formula & symmetry & case & theory & result \\
\hline
ScNiAg$_{3}$Bi$_{3}$ & P3m1, trigonal & spin-paired calculation & r2SCAN+rVV10 & crystal density 9.59 g/cm³; E$_{coh}$ per atom 3.43 eV/atom; DOS at E$_{F}$ 0.388 per eV per atom \\
Sn$_{3}$O$_{5}$Te & P2$_{1}$, monoclinic & - & r2SCAN+rVV10 & crystal density 6.47 g/cm³; ΔE vs. competing phases 33 meV/atom; E$_{coh}$ per atom 4.64 eV/atom; DOS at E$_{F}$ 0.02 per eV per atom \\